Sc3CuGa2 (space group P-3m1)
functional: DFT-r2SCAN
shear modulus: 41 GPa
Young's modulus: 108 GPa

SrSi (space group Pnma, #62)
functional: DFT-r2SCAN
shear modulus: 36 GPa
Young's modulus: 87 GPa

YTi2Ir2 (space group I4/mmm)
functional: DFT-r2SCAN
shear modulus: 37 GPa
Young's modulus: 102 GPa

BaGe (space group Cmcm, #63)
functional: DFT-r2SCAN
shear modulus: 20 GPa
Young's modulus: 50 GPa